We ran DFT-r2SCAN on monoclinic Ba2CoSbO6 (space group C2/m) and found that its formation energy from the elements is -2.22 eV per atom.
When orthorhombic RbNaPtAs2 (space group Cmcm) is calculated with DFT-r2SCAN, the formation energy from the elements is -0.55 eV per atom.
When tetragonal Rb3Yb2H7 (space group I4/mmm) is calculated with DFT-PBE, the formation energy from the elements is -0.30 eV per atom.
We ran r2SCAN+rVV10 on rhombohedral NaHg3O3Cl (space group R-3) and found that its formation energy from the elements is -0.77 eV per atom.
When BaZrF6 (space group Cmme) is calculated with DFT-PBE, the formation energy from the elements is -3.84 eV per atom.
We ran r2SCAN+U on Nd2NiGaO6 (space group P-1) and found that its formation energy from the elements is -2.70 eV per atom.
When K3AgTe5 (space group Amm2) is calculated with r2SCAN+rVV10, the formation energy from the elements is -0.60 eV per atom.
When trigonal Ba5Cr5O14 (space group P-3m1) is calculated with r2SCAN+U, the formation energy from the elements is -2.68 eV per atom.
We ran DFT-r2SCAN on monoclinic Li4Sb2S7 (space group C2) and found that its formation energy from the elements is -0.79 eV per atom.
We ran DFT-r2SCAN on tetragonal Y4MgNi2BiF (space group I4/mcm) and found that its formation energy from the elements is -1.09 eV per atom.
We ran DFT-r2SCAN on orthorhombic CaZrSe3 (space group Pnma) and found that its formation energy from the elements is -1.81 eV per atom.
When tetragonal VCo4Be5 (space group P4/mmm) is calculated with DFT-r2SCAN, the formation energy from the elements is -0.16 eV per atom.
We ran DFT-r2SCAN on rhombohedral Rb3Ir4Te8 (space group R-3m) and found that its formation energy from the elements is -0.56 eV per atom.
When SrCaFe2O5 (space group P4/mmm) is calculated with DFT-r2SCAN, the formation energy from the elements is -2.30 eV per atom.
We ran DFT-r2SCAN on monoclinic LaBiMn2O6 (space group C2) and found that its formation energy from the elements is -2.34 eV per atom.
We ran HSE06+D3 on PI3 (space group P213) and found that its formation energy from the elements is -0.02 eV per atom. In experiments on PI3 (hexagonal, P63), the formation enthalpy is -10.9 kcal/mol (298 K).
We ran DFT-r2SCAN on hexagonal KCa(CO3)F (space group P-6m2) and found that its formation energy from the elements is -2.62 eV per atom.
We ran DFT-PBE on Pd3Pt3Ga2Si (space group P-62m) and found that its formation energy from the elements is -0.63 eV per atom.
When hexagonal FeCo2Ir2 (space group P6_3/mmc) is calculated with DFT-r2SCAN, the formation energy from the elements is -0.02 eV per atom.
When monoclinic Rb4EuSi2Se6 (space group C2) is calculated with DFT-PBE, the formation energy from the elements is -1.13 eV per atom.
We ran DFT-r2SCAN on tetragonal CoNiBe4 (space group P4/mmm) and found that its formation energy from the elements is -0.26 eV per atom.
When trigonal CaGeF6 (space group P-31c) is calculated with DFT-r2SCAN, the formation energy from the elements is -3.30 eV per atom.
When rhombohedral V2Be3Si (space group R-3m) is calculated with DFT-r2SCAN, the formation energy from the elements is -0.46 eV per atom.
When CoF3 (space group Ibam) is calculated with r2SCANh, the formation energy from the elements is -2.31 eV per atom. Measurements on CoF3 (R-3c) find a formation enthalpy of -790 kJ/mol, or -2.05 eV/atom (298 K).